Relaxed structures from a DFT study of interstitial B in Zn4SeS3 (P-43m)

They can include metastable forms and reference structures, such as a clean host or a free molecule. Learned potentials proposed many of the starting structures, and made any amorphous part.

A periodic cell (BS18Se6Zn24, charge +3), relaxed in r2SCAN:
49
Lattice="-5.4591 -5.4591 5.4591 -5.4591 5.4591 5.4591 -5.4591 0 -10.9182" pbc="T T T"
Zn -7.029 1.268 -6.799
S -8.196 -2.679 -5.52
S -8.262 2.745 -5.518
Se -5.596 -0.066 -5.406
Zn -9.567 -4.065 -4.396
Zn -9.575 1.441 -4.077
Zn -6.956 -1.451 -3.992
Zn -4.181 1.25 -3.982
S -5.425 -2.676 -2.755
S -8.209 0.083 -2.774
S -10.947 2.76 -2.764
S -2.735 0.008 -2.746
S -5.463 2.726 -2.739
S -10.694 -2.911 -2.54
B -9.269 -3.741 -1.715
Zn -12.358 1.456 -1.47
Zn -4.033 -1.38 -1.395
Zn -9.59 -1.045 -1.401
Zn -6.906 1.438 -1.409
Zn -9.666 3.978 -1.304
S -8.444 -2.909 -0.292
Se -5.491 0.018 -0.063
S -8.203 2.757 -0.025
Se -11.022 0.12 0.058
Zn -12.057 -1.724 1.069
Zn -1.452 -1.393 1.39
Zn -4.113 1.425 1.369
Zn -9.489 1.455 1.395
Zn -6.896 4.056 1.404
Zn -6.581 -1.058 1.707
S -5.478 -2.732 2.723
S -8.237 0.048 2.749
S -2.787 0.008 2.668
S -5.5 2.723 2.693
S -13.894 0.295 2.921
Zn -6.895 -4.04 4.02
Zn -9.541 -1.388 4.034
Zn -4.081 -1.379 4.021
Zn -4.131 4.069 3.978
Zn -12.038 1.404 4.058
Zn -6.876 1.459 4.072
S -8.232 -2.743 5.418
Se -5.457 0.014 5.431
Se -5.546 5.416 5.386
Se -10.905 -0.043 5.494
S -8.215 2.744 5.456
Zn -7.194 -1.092 6.544
Zn -9.543 1.443 6.828
S -8.236 0.035 8.192

A periodic cell (BS18Se6Zn24, charge +1), relaxed in r2SCAN with forces of up to 0.11 eV/Å left:
49
Lattice="-5.4591 -5.4591 5.4591 -5.4591 5.4591 5.4591 -5.4591 0 -10.9182" pbc="T T T"
Zn -6.828 -1.263 -9.527
Zn -6.844 1.429 -6.989
S -8.525 -2.661 -5.466
Se -5.512 -0.033 -5.547
S -8.175 2.746 -5.519
Se -10.883 -5.153 -5.429
B -9.821 -3.643 -4.361
Zn -6.969 -1.389 -4.099
Zn -4.018 1.286 -4.139
Zn -9.555 1.447 -4.093
S -10.932 -2.669 -3.061
S -5.532 -2.732 -2.78
S -2.718 -0.038 -2.767
S -8.217 0.057 -2.771
S -13.659 0.08 -2.713
S -5.33 2.567 -2.747
S -10.971 2.764 -2.721
Zn -9.557 -1.387 -1.537
Zn -4.101 -1.376 -1.437
Zn -14.972 -1.273 -1.359
Zn -6.859 1.387 -1.395
Zn -12.407 1.446 -1.348
Zn -6.691 -4.03 -1.241
Zn -9.555 3.837 -1.224
S -8.262 -2.75 -0.104
Se -10.973 -0.032 -0.042
Se -5.478 -0.004 -0.004
S -8.178 2.581 0.148
Zn -12.147 -1.627 1.341
Zn -6.949 -1.381 1.32
Zn -4.12 1.458 1.387
Zn -6.824 4.05 1.393
Zn -9.575 1.298 1.46
Zn -14.19 0.676 2.204
S -5.538 -2.676 2.657
S -2.77 0.058 2.685
S -8.206 -0.024 2.751
S -5.436 2.804 2.785
S -13.05 -0.672 3.315
Zn -4.212 -1.268 3.946
Zn -6.948 -3.995 3.973
Zn -9.552 -1.411 4.041
Zn -6.91 1.472 4.02
S -8.242 -2.716 5.435
Se -5.523 0.101 5.422
S -8.157 2.845 5.443
Se -10.775 0.019 5.579
Zn -6.988 -1.27 6.747
Zn -9.455 1.531 6.888

A periodic cell (BS18Se6Zn24, charge -1), relaxed in r2SCAN with forces of up to 0.14 eV/Å left:
49
Lattice="-5.4591 -5.4591 5.4591 -5.4591 5.4591 5.4591 -5.4591 0 -10.9182" pbc="T T T"
Zn -9.524 -1.502 -6.843
Zn -6.904 1.271 -6.79
S -8.231 -2.982 -5.611
S -8.204 2.83 -5.609
Se -5.549 -0.172 -5.39
Se -10.861 -0.066 -5.391
Zn -9.638 1.649 -4.167
Zn -9.538 -4.135 -4.051
Zn -6.973 -1.8 -4.018
Zn -12.268 -1.539 -4.035
Zn -4.154 1.292 -4.042
S -7.764 0.937 -3.106
B -8.19 -0.778 -2.781
S -10.986 -2.916 -2.696
S -2.768 -0.041 -2.681
S -11.006 2.759 -2.716
Zn -9.482 -1.508 -1.453
Zn -12.27 1.24 -1.465
Zn -4.094 -1.482 -1.421
Zn -9.557 4.047 -1.36
Zn -6.744 1.663 -1.229
Se -10.884 -0.097 -0.017
Se -5.512 -0.06 -0.039
S -8.217 -2.892 0.064
S -8.223 2.761 0.113
Zn -6.893 -1.508 1.364
Zn -12.304 -1.439 1.39
Zn -1.477 -1.406 1.402
Zn -9.469 1.258 1.408
Zn -4.101 1.325 1.385
Zn -6.876 4.057 1.48
S -5.476 -2.794 2.717
S -13.661 -0.077 2.737
S -2.808 -0.06 2.744
S -5.469 2.675 2.729
S -10.772 -2.627 2.762
S -8.087 -0.055 2.75
S -10.825 2.518 2.766
Zn -6.866 -4.118 4.063
Zn -9.417 -1.372 4.109
Zn -12.332 1.314 4.092
Zn -6.808 1.336 4.107
Se -5.494 5.377 5.448
S -8.181 -2.807 5.474
Se -10.916 -0.069 5.499
S -8.194 2.676 5.453
Zn -9.516 1.363 6.85
S -8.156 -0.066 8.082
Zn -9.537 -1.357 9.414

A periodic cell (BS18Se6Zn24, charge -3), relaxed in r2SCAN with forces of up to 0.12 eV/Å left:
49
Lattice="-5.4591 -5.4591 5.4591 -5.4591 5.4591 5.4591 -5.4591 0 -10.9182" pbc="T T T"
Zn -7.318 0.957 -6.405
S -8.223 -2.782 -5.351
Se -5.445 -0.057 -5.368
S -8.262 2.715 -4.974
Zn -11.843 -1.21 -4.272
Zn -12.154 3.953 -4.169
Zn -6.907 -1.444 -3.985
Zn -9.922 -3.89 -3.911
Zn -9.544 1.288 -3.775
B -11.019 -2.494 -2.961
S -2.699 -0.025 -2.807
S -8.141 -0.076 -2.562
S -10.933 2.698 -2.605
S -12.771 -2.911 -2.443
Zn -9.844 -1.587 -1.598
Zn -14.537 -1.493 -1.529
Zn -6.913 -4.022 -1.362
Zn -4.05 -1.345 -1.415
Zn -6.763 1.355 -1.352
Zn -9.493 4.087 -1.417
Zn -12.391 1.404 -1.317
Se -16.219 -0.127 -0.123
S -8.19 -2.663 0.016
Se -10.95 -0.008 0.048
S -8.155 2.734 -0.022
Se -5.273 0.092 0.077
Zn -6.786 -1.346 1.32
Zn -6.768 4.079 1.32
Zn -9.478 -4.005 1.386
Zn -9.544 1.421 1.357
Zn -3.518 1.577 1.546
Zn -12.313 -1.322 1.565
S -8.132 0.066 2.643
S -5.317 2.816 2.585
S -5.496 -2.786 2.652
S -2.739 -0.439 2.661
S -10.863 -2.722 2.764
S -13.691 0.082 2.785
S -10.9 2.726 2.767
Zn -6.754 1.524 3.852
Zn -6.778 -4.168 4.037
Zn -9.43 -1.369 3.991
Zn -4.09 -1.616 4.074
S -8.017 -2.631 5.24
Se -5.218 0.254 5.189
S -8.116 2.732 5.307
Se -10.858 0.036 5.38
Zn -9.468 1.487 6.769
S -8.087 0.207 8.011

A periodic cell (BS18Se6Zn24, charge -2, atomic moments summing to 0.6 μB), relaxed in r2SCAN with forces of up to 0.17 eV/Å left:
49
Lattice="-5.4591 -5.4591 5.4591 -5.4591 5.4591 5.4591 -5.4591 0 -10.9182" pbc="T T T"
Zn -7.25 0.963 -6.48
Se -10.775 0.12 -5.593
S -8.203 -2.766 -5.367
Se -5.405 -0.045 -5.406
S -8.268 2.649 -5.09
Zn -12.116 -1.176 -4.141
Zn -12.191 3.991 -4.134
Zn -6.863 -1.428 -4.019
Zn -9.81 -3.94 -3.914
Zn -9.562 1.304 -3.807
B -10.884 -2.536 -2.933
S -2.693 -0.017 -2.8
S -8.086 -0.015 -2.62
S -10.931 2.717 -2.62
S -12.667 -2.838 -2.511
Zn -9.757 -1.432 -1.667
Zn -14.618 -1.487 -1.467
Zn -6.91 -4.039 -1.392
Zn -4.039 -1.359 -1.429
Zn -6.733 1.387 -1.354
Zn -9.459 4.068 -1.415
Zn -12.355 1.42 -1.302
Se -16.243 -0.108 -0.09
S -8.197 -2.654 -0.043
Se -10.925 -0.013 0.034
S -8.124 2.734 -0.006
Se -5.277 0.074 0.061
Zn -6.809 -1.354 1.303
Zn -9.45 -3.993 1.364
Zn -9.525 1.421 1.364
Zn -6.748 4.07 1.365
Zn -12.31 -1.374 1.486
Zn -3.643 1.511 1.499
S -5.518 -2.777 2.661
S -10.854 -2.718 2.731
S -2.77 -0.365 2.723
S -13.672 0.039 2.735
S -8.122 0.06 2.652
S -5.306 2.772 2.658
S -10.895 2.723 2.755
Zn -6.755 1.47 3.934
Zn -9.439 -1.362 3.977
Zn -6.795 -4.158 4.054
Zn -4.118 -1.618 4.092
S -8.068 -2.649 5.273
S -8.117 2.74 5.343
Se -10.867 0.022 5.389
Zn -9.502 1.498 6.762
S -8.154 0.217 8.084

A periodic cell (BS18Se6Zn24, atomic moments summing to 0.7 μB), relaxed in r2SCAN:
49
Lattice="-5.4591 -5.4591 5.4591 -5.4591 5.4591 5.4591 -5.4591 0 -10.9182" pbc="T T T"
Zn -6.919 1.27 -6.802
S -8.191 2.82 -5.588
S -8.22 -2.918 -5.536
Se -10.885 -0.075 -5.409
Se -5.54 -0.145 -5.391
Zn -9.714 1.678 -4.26
Zn -9.556 -4.167 -4.075
Zn -6.895 -1.755 -4.03
Zn -12.3 -1.506 -4.026
Zn -4.134 1.282 -4.012
S -7.895 0.89 -3.016
S -10.998 -2.926 -2.722
B -8.221 -0.776 -2.711
S -2.762 -0.052 -2.678
S -11.001 2.77 -2.718
Zn -9.494 -1.701 -1.425
Zn -4.078 -1.488 -1.409
Zn -12.282 1.278 -1.439
Zn -9.541 4.058 -1.383
Zn -6.658 1.681 -1.191
Se -10.838 -0.114 -0.083
Se -5.496 -0.069 -0.029
S -8.192 -2.915 0.084
S -8.209 2.768 0.082
Zn -6.88 -1.495 1.389
Zn -12.282 -1.403 1.364
Zn -1.48 -1.405 1.393
Zn -9.472 1.266 1.365
Zn -4.086 1.328 1.393
Zn -6.862 4.057 1.476
S -5.469 -2.795 2.726
S -10.793 -2.635 2.74
S -13.648 -0.064 2.718
S -2.8 -0.064 2.747
S -8.112 -0.042 2.731
S -5.464 2.668 2.727
S -10.846 2.535 2.754
Zn -6.874 -4.103 4.062
Zn -4.069 -1.494 4.07
Zn -9.418 -1.377 4.099
Zn -12.32 1.295 4.088
Zn -6.82 1.337 4.092
Se -5.499 5.378 5.431
S -8.185 -2.797 5.479
Se -10.903 -0.074 5.491
S -8.193 2.668 5.452
Zn -9.52 1.362 6.848
S -8.167 -0.04 8.12
Zn -9.538 -1.371 9.417

A periodic cell (BS18Se6Zn24, charge +2, atomic moments summing to 0.5 μB), relaxed in r2SCAN:
49
Lattice="-5.4591 -5.4591 5.4591 -5.4591 5.4591 5.4591 -5.4591 0 -10.9182" pbc="T T T"
Zn -6.957 1.317 -6.827
S -8.209 -2.696 -5.527
S -8.263 2.741 -5.498
Se -5.594 -0.061 -5.397
Zn -9.55 -4.056 -4.326
Zn -9.579 1.45 -4.064
Zn -6.962 -1.448 -4.002
Zn -4.159 1.309 -4.039
S -5.432 -2.682 -2.753
S -8.213 0.085 -2.77
S -2.761 0.012 -2.743
S -5.486 2.738 -2.728
S -10.957 2.758 -2.746
S -10.739 -2.907 -2.547
B -9.105 -3.585 -1.865
Zn -12.354 1.442 -1.459
Zn -4.036 -1.393 -1.401
Zn -9.559 -1.12 -1.425
Zn -6.917 1.445 -1.405
Zn -9.638 4.042 -1.328
S -8.428 -2.902 -0.234
Se -5.487 0.016 -0.068
Se -0.079 -0.027 -0.051
Se -10.988 0.096 0.033
S -8.22 2.753 -0.013
Zn -12.133 -1.635 1.145
Zn -1.45 -1.388 1.406
Zn -9.5 1.447 1.403
Zn -4.113 1.411 1.378
Zn -6.916 4.064 1.405
Zn -6.657 -1.142 1.603
S -5.496 -2.742 2.709
S -8.235 0.017 2.741
S -2.793 0.012 2.691
S -5.5 2.73 2.697
S -13.88 0.241 2.919
Zn -6.904 -4.059 4.024
Zn -9.554 -1.397 4.05
Zn -4.09 -1.393 4.012
Zn -12.098 1.421 4.042
Zn -4.128 4.064 4.01
Zn -6.88 1.443 4.057
S -8.227 -2.748 5.431
Se -5.46 0.014 5.429
Se -10.928 -0.033 5.483
S -8.211 2.733 5.461
Zn -7.126 -1.155 6.604
Zn -9.546 1.418 6.827
S -8.233 0.017 8.194

A periodic cell (BS18Se6Zn24, charge +3), relaxed in r2SCAN:
49
Lattice="-5.4591 -5.4591 5.4591 -5.4591 5.4591 5.4591 -5.4591 0 -10.9182" pbc="T T T"
Zn -6.914 1.415 -6.879
Se -5.44 0.072 -5.494
S -8.219 2.709 -5.477
Se -10.896 -0.036 -5.424
S -7.944 -2.964 -5.242
Zn -9.745 -4.035 -4.052
Zn -9.497 1.386 -4.083
Zn -6.872 -1.174 -4.049
S -2.702 0.014 -2.758
S -10.895 2.734 -2.774
S -10.983 -2.676 -2.698
S -8.225 0.046 -2.672
S -5.441 2.711 -2.701
Zn -12.31 1.346 -1.614
Zn -9.469 -1.472 -1.471
Zn -6.822 1.398 -1.395
Zn -6.883 -4.047 -1.195
Zn -3.731 -1.126 -1.115
Zn -9.788 3.752 -1.095
S -8.246 -2.69 0.039
Se -5.479 -0.031 0.001
Se -0.031 -0.006 -0.032
S -8.117 2.736 0.018
Se -11.002 0.094 0.089
Zn -9.519 -4.053 1.445
Zn -12.289 -1.603 1.369
Zn -6.865 -1.417 1.413
Zn -9.294 1.338 1.404
B -12.308 1.392 1.378
Zn -4.075 1.43 1.365
Zn -6.799 4.069 1.446
S -13.41 0.234 2.468
S -11.145 2.489 2.47
S -5.458 -2.755 2.702
S -2.704 0.016 2.677
S -5.444 2.712 2.739
S -8.134 -0.028 2.783
Zn -4.315 -1.127 3.752
Zn -6.865 -4.024 4.056
Zn -9.524 -1.388 4.068
Zn -6.804 1.395 4.079
Zn -4.076 4.059 4.059
S -8.208 -2.737 5.43
Se -10.907 -0.011 5.473
S -8.153 2.689 5.478
Zn -6.915 -1.415 6.814
Zn -9.518 1.391 6.85
Zn -6.844 4.064 6.84
S -8.224 -0.034 8.156

A periodic cell (BS18Se6Zn24, charge +3), relaxed in r2SCAN:
49
Lattice="-5.4591 -5.4591 5.4591 -5.4591 5.4591 5.4591 -5.4591 0 -10.9182" pbc="T T T"
Zn -6.818 1.438 -6.888
Zn -9.134 -1.099 -6.606
S -8.115 -2.763 -5.482
Se -5.438 0.009 -5.514
S -8.175 2.712 -5.517
Zn -9.494 -4.065 -4.137
Zn -12.268 -1.448 -4.1
Zn -6.812 -1.385 -4.105
Zn -9.498 1.438 -4.106
Zn -12.236 4.072 -4.052
Zn -4.168 1.247 -3.933
S -10.865 -2.761 -2.788
S -8.122 0.043 -2.798
S -13.532 -0.078 -2.687
S -10.884 2.714 -2.747
S -5.481 2.741 -2.738
S -2.835 -0.118 -2.636
Zn -9.757 -1.091 -1.769
Zn -12.223 1.385 -1.403
Zn -6.867 1.415 -1.388
Zn -9.517 4.041 -1.416
Zn -4.138 -1.503 -1.303
Se -10.856 -0.045 0.014
Se -5.462 0.027 -0.001
S -8.176 2.744 -0.02
S -7.914 -2.97 0.234
B -6.454 -3.732 1.018
Zn -12.33 -1.443 1.32
Zn -9.518 1.449 1.344
Zn -4.082 1.411 1.409
Zn -6.897 -1.089 1.48
Zn -6.965 3.978 1.5
S -5.674 -2.965 2.476
S -13.683 -0.068 2.635
S -2.666 0.046 2.663
S -10.916 2.737 2.694
S -5.446 2.746 2.715
S -8.264 0.112 2.818
Zn -12.323 1.318 3.742
Zn -9.361 -1.576 3.872
Zn -4.046 4.046 4.046
Zn -6.793 1.453 4.077
Zn -7.012 -4.21 4.163
Se -5.445 -0.022 5.427
S -8.214 -2.717 5.462
S -8.128 2.746 5.478
Se -11.036 0.155 5.6
Zn -9.166 1.312 6.865
Se -10.891 -0.001 10.875

A periodic cell (BS18Se6Zn24, charge +2, atomic moments summing to 0.5 μB), relaxed in r2SCAN with forces of up to 0.10 eV/Å left:
49
Lattice="-5.4591 -5.4591 5.4591 -5.4591 5.4591 5.4591 -5.4591 0 -10.9182" pbc="T T T"
S -8.164 -0.002 -8.193
Zn -6.735 1.36 -6.965
Zn -9.475 -1.378 -6.863
S -7.932 2.96 -5.67
Se -5.438 -0.005 -5.46
S -8.178 -2.701 -5.447
Zn -9.409 -4.168 -4.131
Zn -12.192 -1.521 -4.097
Zn -6.824 -1.394 -4.075
Zn -9.736 1.154 -3.798
S -10.766 -2.818 -2.809
S -10.881 2.799 -2.756
S -5.488 -2.754 -2.715
S -8.132 -0.012 -2.719
S -2.718 -0.034 -2.733
S -5.391 2.654 -2.656
S -13.393 -0.23 -2.494
Zn -9.393 -1.528 -1.456
Zn -4.052 -1.41 -1.421
Zn -12.274 1.623 -1.378
Zn -9.479 4.068 -1.353
Zn -6.831 1.365 -1.34
B -12.8 -0.826 -0.818
Se -10.95 -0.151 -0.129
S -8.14 -2.775 0.03
Se -5.434 -0.052 0.009
S -8.214 2.671 0.007
Zn -9.488 -4.095 1.4
Zn -6.86 -1.396 1.407
Zn -1.427 -1.376 1.37
Zn -4.019 1.357 1.363
Zn -6.888 4.019 1.411
Zn -9.504 1.459 1.489
Zn -12.229 -1.432 1.651
S -8.231 -0.031 2.708
S -5.505 2.62 2.664
S -5.475 -2.705 2.789
S -13.607 -0.026 2.767
Zn -6.904 1.356 4.036
Zn -4.3 3.969 4.01
Zn -6.874 -4.1 4.055
Zn -9.467 -1.434 4.096
Zn -12.287 1.35 4.108
Se -5.447 0.009 5.43
Se -5.456 5.434 5.441
S -8.148 -2.758 5.467
Se -10.883 -0.07 5.503
S -8.172 2.711 5.451
Zn -9.769 1.656 6.664

A periodic cell (BS18Se6Zn24, charge +1), relaxed in r2SCAN:
49
Lattice="-5.4591 -5.4591 5.4591 -5.4591 5.4591 5.4591 -5.4591 0 -10.9182" pbc="T T T"
Zn -7.108 1.176 -6.633
S -8.093 -2.758 -5.524
Se -10.899 -0.069 -5.463
Se -5.406 -0.034 -5.497
Se -10.896 5.398 -5.473
S -8.29 2.688 -5.373
Zn -9.264 -4.252 -4.182
Zn -6.797 -1.451 -4.088
Zn -9.579 1.334 -3.993
B -10.439 -3.141 -3.051
S -8.145 -0.037 -2.759
S -5.407 2.654 -2.753
S -2.696 -0.048 -2.74
S -10.912 2.709 -2.73
S -11.524 -2.211 -2.203
Zn -4.028 -1.418 -1.398
Zn -12.277 1.368 -1.442
Zn -6.813 1.371 -1.406
Zn -9.469 4.003 -1.433
Zn -9.28 -1.191 -1.155
S -8.149 -2.797 -0.008
Se -5.449 -0.051 -0.009
S -8.159 2.681 -0.015
Se -10.895 0.052 0.076
Zn -9.474 -4.118 1.403
Zn -12.241 -1.51 1.377
Zn -6.851 -1.416 1.399
Zn -4.077 1.345 1.394
Zn -6.839 4.02 1.378
Zn -9.471 1.434 1.462
S -5.492 -2.744 2.731
S -13.522 -0.138 2.714
S -2.744 -0.061 2.715
S -8.174 -0.032 2.733
S -5.456 2.674 2.706
S -10.901 2.723 2.751
Zn -6.831 -4.118 4.05
Zn -4.054 -1.492 4.047
Zn -9.523 -1.435 4.026
Zn -12.278 1.34 4.026
Zn -4.099 4.003 4.032
Zn -6.842 1.361 4.053
S -8.211 -2.8 5.429
Se -10.895 -0.043 5.448
S -8.171 2.694 5.447
Zn -7.167 -1.184 6.641
Zn -9.58 1.444 6.824
Zn -6.842 4.017 6.842
S -8.294 0.065 8.193

A periodic cell (BS18Se6Zn24, charge +3), relaxed in r2SCAN:
49
Lattice="-5.4591 -5.4591 5.4591 -5.4591 5.4591 5.4591 -5.4591 0 -10.9182" pbc="T T T"
S -8.155 -0.047 -8.138
Zn -6.82 1.374 -6.844
S -8.217 -2.766 -5.487
S -8.174 2.666 -5.45
Se -5.458 -0.055 -5.423
Zn -9.556 -4.048 -4.101
Zn -6.927 -1.443 -4.099
Zn -9.544 1.372 -4.083
Zn -12.275 -1.417 -4.008
S -8.245 -0.053 -2.778
S -10.94 2.675 -2.76
S -5.464 2.699 -2.775
S -10.915 -2.769 -2.717
S -5.538 -2.703 -2.699
S -2.788 0.029 -2.682
Zn -9.809 4.322 -1.723
Zn -6.865 1.299 -1.613
Zn -4.03 -1.483 -1.474
Zn -6.932 -4.077 -1.432
Zn -9.545 -1.415 -1.409
Zn -12.336 1.395 -1.398
Zn -14.688 -1.162 -1.134
S -8.23 -2.771 -0.033
Se -10.96 -0.036 -0.027
Se -5.55 0.067 0.09
S -7.948 2.473 0.22
Zn -9.513 -4.085 1.364
Zn -6.842 -1.622 1.355
Zn -12.327 -1.426 1.379
Zn -3.856 1.326 1.407
Zn -9.758 1.411 1.395
B -6.867 1.376 1.389
Zn -6.88 4.266 1.418
S -7.968 0.214 2.47
S -5.7 2.466 2.485
S -13.646 -0.007 2.665
S -5.466 -2.764 2.76
Zn -6.855 -4.078 4.059
Zn -4.071 -1.415 4.067
Zn -6.919 1.378 4.276
Zn -9.824 -1.742 4.365
Se -10.917 0.044 5.42
Se -5.506 5.409 5.45
S -8.141 -2.737 5.475
Se -5.47 -0.045 5.468
S -8.27 2.754 5.5
Zn -9.548 1.388 6.902
Zn -6.882 4.024 6.872
S -8.186 -0.008 8.154

A periodic cell (BS18Se6Zn24, charge +3), relaxed in r2SCAN with forces of up to 0.11 eV/Å left:
49
Lattice="-5.4591 -5.4591 5.4591 -5.4591 5.4591 5.4591 -5.4591 0 -10.9182" pbc="T T T"
S -8.166 0.012 -8.13
Zn -9.556 -1.352 -6.818
Zn -6.811 1.393 -6.822
S -8.189 -2.681 -5.472
Se -10.926 0.05 -5.438
Se -5.428 -0.009 -5.414
S -8.128 2.678 -5.375
Zn -6.873 -1.359 -4.028
Zn -12.274 -1.324 -4.003
Zn -9.54 1.409 -4.017
Zn -9.317 -3.811 -3.869
Zn -12.416 3.94 -3.928
S -10.932 -2.711 -2.708
S -5.487 -2.718 -2.728
S -13.626 0.038 -2.683
S -8.208 0.012 -2.732
S -10.917 2.74 -2.701
S -2.482 -0.204 -2.435
Zn -6.881 -4.032 -1.402
Zn -9.528 -1.331 -1.388
Zn -6.895 1.401 -1.444
Zn -9.54 4.091 -1.413
Zn -14.674 -1.401 -1.301
Zn -12.292 1.427 -1.349
Zn -4.209 -1.543 -1.24
S -8.271 2.673 -0.059
S -8.158 -2.653 -0.003
Se -10.936 0.005 0.029
Se -5.495 0.055 0.017
Zn -9.817 -3.672 1.113
Zn -3.755 1.128 1.148
Zn -6.97 4.038 1.135
Zn -12.33 -1.345 1.431
Zn -6.887 -1.322 1.446
Zn -9.564 1.407 1.42
S -5.474 -2.652 2.744
S -13.679 0.027 2.737
S -10.944 -2.673 2.786
S -8.219 0.048 2.753
S -5.69 3.023 3.01
B -6.471 4.474 3.785
Zn -9.571 -1.31 4.057
Zn -6.869 -3.705 4.156
Zn -7.032 1.333 4.234
Se -5.6 5.354 5.352
S -8.256 -2.59 5.546
Se -10.971 0.036 5.477
S -8.312 2.667 5.615
Zn -9.621 1.329 6.985

A periodic cell (BS18Se6Zn24, charge +2, atomic moments summing to 0.5 μB), relaxed in r2SCAN:
49
Lattice="-5.4591 -5.4591 5.4591 -5.4591 5.4591 5.4591 -5.4591 0 -10.9182" pbc="T T T"
S -8.266 0.137 -8.103
Zn -6.821 1.475 -6.831
Zn -9.626 3.995 -6.74
S -8.241 -2.662 -5.453
Se -5.466 -0.003 -5.477
S -8.149 2.77 -5.426
Se -11.063 0.1 -5.308
Zn -6.847 -1.414 -4.073
Zn -9.55 -3.994 -4.045
Zn -9.274 1.383 -4.038
S -11.155 2.539 -2.965
S -2.679 0.06 -2.782
S -10.92 -2.688 -2.71
S -8.127 -0.029 -2.691
Zn -4.234 -1.135 -1.674
Zn -6.852 -3.998 -1.398
Zn -9.538 -1.364 -1.382
Zn -12.464 1.348 -1.359
Zn -6.803 1.404 -1.398
Zn -9.223 4.332 -1.208
S -8.203 -2.706 -0.026
Se -5.43 -0.019 0.025
Se -10.936 0.05 -0.027
S -8.152 2.727 -0.018
Zn -9.53 1.425 1.349
Zn -9.52 -4.011 1.371
Zn -12.249 -1.368 1.412
Zn -6.882 -1.419 1.373
Zn -4.078 1.466 1.365
Zn -6.825 4.09 1.362
Zn -1.468 -1.095 1.467
S -10.898 -2.718 2.737
S -8.241 -0.019 2.661
S -13.607 0.071 2.674
S -10.893 2.736 2.707
S -5.479 2.754 2.708
S -5.479 -2.667 2.764
Zn -6.884 1.37 3.818
Zn -4.039 -1.378 4.02
Zn -6.877 -4.002 4.075
Zn -9.538 -1.37 4.075
Se -10.916 0.059 5.448
Se -5.486 -5.389 5.481
S -8.209 -2.697 5.455
S -7.973 2.544 5.672
B -6.278 1.967 6.263
Zn -6.969 -1.438 6.963
Zn -9.57 1.348 6.98
S -8.305 -0.081 8.289

A periodic cell (BS18Se6Zn24, charge +2, atomic moments summing to 0.5 μB), relaxed in r2SCAN with forces of up to 0.12 eV/Å left:
49
Lattice="-5.4591 -5.4591 5.4591 -5.4591 5.4591 5.4591 -5.4591 0 -10.9182" pbc="T T T"
Zn -6.675 1.165 -7.076
S -8.205 -2.705 -5.46
Se -5.49 0.013 -5.394
S -8.345 2.913 -5.265
Zn -9.603 -4.022 -4.123
Zn -6.855 -1.447 -4.03
Zn -9.487 1.136 -4.037
B -9.044 3.607 -3.647
S -10.651 2.92 -2.94
S -10.933 -2.717 -2.719
S -8.137 -0.068 -2.683
S -2.713 -0.027 -2.732
S -5.38 2.672 -2.666
Zn -9.491 -1.448 -1.41
Zn -4.036 -1.395 -1.4
Zn -6.842 1.383 -1.38
Zn -6.613 -3.844 -1.15
Zn -12.621 1.105 -1.129
Zn -9.487 4.039 -1.142
S -8.207 -2.743 0.023
Se -10.844 0.015 -0.031
Se -5.448 -0.03 -0.007
S -8.139 2.679 0.057
Zn -1.442 -1.362 1.307
Zn -9.469 -4.09 1.441
Zn -12.02 -1.451 1.426
Zn -6.848 -1.376 1.405
Zn -9.467 1.373 1.45
Zn -4.079 1.398 1.373
Zn -6.841 4.036 1.449
S -13.819 -0.237 2.527
S -5.468 -2.736 2.691
S -8.172 -0.021 2.75
S -2.763 -0.022 2.708
S -10.895 2.706 2.712
S -5.46 2.688 2.733
Zn -6.901 -4.013 4.008
Zn -4.096 -1.425 4.016
Zn -4.153 4.091 3.999
Zn -9.464 -1.405 4.083
Zn -6.861 1.396 4.066
Se -5.521 -5.402 5.382
Se -5.475 -0.049 5.44
S -8.198 2.707 5.447
S -8.19 -2.747 5.472
Se -10.912 -0.061 5.468
Zn -6.874 -1.428 6.836
Zn -9.535 1.406 6.84
S -8.207 -0.02 8.15

A periodic cell (BS18Se6Zn24, charge +1), relaxed in r2SCAN with forces of up to 0.14 eV/Å left:
49
Lattice="-5.4591 -5.4591 5.4591 -5.4591 5.4591 5.4591 -5.4591 0 -10.9182" pbc="T T T"
Se -5.477 -0.017 -10.609
B -6.575 -1.081 -9.109
S -7.866 0.021 -8.123
Zn -9.473 -1.336 -6.869
Zn -9.54 4.089 -6.752
Zn -6.723 1.535 -6.736
S -8.228 -2.664 -5.449
Se -10.9 0.079 -5.443
Se -5.408 0.063 -5.364
S -8.165 2.794 -5.412
Zn -6.961 -1.274 -4.082
Zn -9.453 -3.966 -3.951
Zn -12.293 -1.338 -4.012
Zn -9.562 1.566 -4.023
S -5.617 -2.707 -2.858
S -10.871 -2.625 -2.685
S -13.672 0.054 -2.679
S -8.237 0.129 -2.707
S -5.449 2.73 -2.705
S -10.949 3.068 -2.665
S -2.673 0.001 -2.645
Zn -4.242 -1.349 -1.591
Zn -6.842 -4.054 -1.394
Zn -9.472 -1.319 -1.354
Zn -12.338 1.529 -1.397
Zn -6.827 1.416 -1.347
Zn -9.412 4.162 -1.255
S -8.175 -2.741 -0.019
Se -10.97 0.048 -0.047
Se -5.376 -0.003 0.056
S -8.201 2.682 0.065
Zn -6.808 -1.488 1.347
Zn -12.281 -1.353 1.441
Zn -9.587 1.374 1.4
Zn -3.918 1.39 1.428
Zn -9.447 -4.023 1.473
Zn -6.9 3.958 1.49
S -8.213 -0.145 2.589
S -5.423 -2.753 2.78
S -13.617 0.024 2.76
S -5.388 2.691 2.779
Zn -6.834 1.211 3.856
Zn -9.525 -1.404 4.071
Zn -6.827 -4.073 4.197
S -8.8 2.119 4.816
S -8.148 -2.677 5.5
Se -11.062 -0.151 5.471
Zn -7.66 3.295 6.105
Zn -9.711 1.207 6.894
